* ordered Hf₀.₇₅Zr₀.₂₅O₂ in R-3m, P = 15 GPa: PET-OMat-S+D3(BJ) (machine-learned potential) volume 10.2 Å³/atom
* C₅H₄Cl₂OS₂ in C2/c: SevenNet-0+D3(BJ) (machine-learned potential) volume 13.9 Å³/atom
* RuAl₂ in I4/mmm, uniaxial strain ∥ [110]: -1%: r²SCAN volume 13.6 Å³/atom
* Cs2BaCdAs2 in P-4m2: SevenNet-0 (machine-learned potential) (remark: doubtful: it relaxed to a cell whose proportions differ from the given one's by over 8%) volume 39.2 Å³/atom